DFT results

formula, system, theory, remark, result
As vacancy–F complex in the interface region of Al2O3 on the Ga-terminated (001) surface of GaAs, "1.7 Å into GaAs from interface 1 (cation-terminated top (001) face of GaAs, in contact with Al2O3)", HISS, one site in one model; one charge is only metastable; includes a wider rearrangement of the stack; its depth differs with its charge; the same calculation in HSE06 missed its lab check, Fermi level position above the GaAs VBM where the stable charge state changes between +1 and 0 -0.07 eV; Fermi level position above the GaAs VBM where the stable charge state changes between 0 and -1 1.93 eV
interface-adjacent H interstitial in the HfO2/GaAs(110) heterostructure, "6.2 Å into the GaAs from interface 2, the lower (110) face of GaAs against HfO2, bonded to 1 As + 1 Ga at charge +1, bonded to 1 Ga at charge -1", r²SCAN, one site in one model; its depth differs with its charge; the same calculation in HSE06 missed its lab check, Fermi level position above the GaAs VBM where the stable charge state changes between +1 and -1 0.59 eV